{"formula": "trigonal HfCr₅CN₅", "sg": "P3m1", "xc": "MACE-MPA-0 (machine-learned potential)", "ΔEf [eV atom⁻¹]": -0.5}
{"formula": "cubic PbTaO₃", "sg": "Pm3̄m", "xc": "DFT-PBEsol", "density of states within about 0.2 eV of the Fermi energy [states/eV per atom]": 0.428}
{"formula": "tetragonal K₂Si₂O₅", "sg": "I4₁/a", "case": "under biaxial strain of -1% in the (110) plane", "xc": "PBE+D3", "electron effective mass [m_0]": 0.51}
{"formula": "rhombohedral Ga₃Al₂P₅", "sg": "R3m", "xc": "PET-OMat-S (machine-learned potential)", "ΔEf [eV atom⁻¹]": -0.5}
{"formula": "orthorhombic FeCo₉", "sg": "Amm2", "xc": "PET-OMat-S (machine-learned potential)", "lowest Γ-point phonon frequency excluding acoustic modes (imaginary reported as negative) [cm^-1]": 85.08}
{"formula": "monoclinic CoAg", "sg": "P2/m", "xc": "DFT-PBEsol", "ΔEf [eV atom⁻¹]": 0.4}
{"formula": "hexagonal WMoSe₂Te₂", "sg": "P6̄m2", "case": "under biaxial strain of +1% in the (0001) plane", "xc": "MACE-MPA-0+D3(BJ) (machine-learned potential)", "strain energy [meV per atom]": 2.168, "mean in-plane stress (negative in compression) [GPa]": 1.557}
{"formula": "Mn4Ni3Pd", "sg": "Im-3m", "xc": "AM05", "density of states within about 0.4 eV of the Fermi energy [states/eV per atom]": 0.819, "highest spin moment of any atom [μB]": 3.322}